First-principles data

Within r²SCAN+rVV10, W(CO)6 adsorbed on amorphous InGaZnO4 with 6.9 OH per nm² (coverage 0.86 per nm², intact) (remark: one small patch, and a learned potential made the glass; the surface is metastable, as it has a lower form) is found to have a surface deformation energy of 0.15 eV, a deformation energy of the adsorbate of 0.02 eV, an E_int between the deformed adsorbate and surface of -0.89 eV and a change in nonlocal dispersion energy on adsorption of -0.45 eV.
I substituting for one Si atom at a depth of 3.1 Å in Si-terminated C54 TiSi2(111) (axes a < b < c) was studied in BEEF-vdW on rescaled rev-vdW-DF2 geometries (remark: the same calculation in rev-vdW-DF2 missed its lab check on pure metals; the clean surface is partly reconstructed), where its E_sub (I from HI(g) − ½H2(g), Si to Si(s)) equals 2.91 eV and its segregation energy ΔE_seg referenced to a like site 4.4 Å beneath the surface (negative values favour this site) equals -0.01 eV.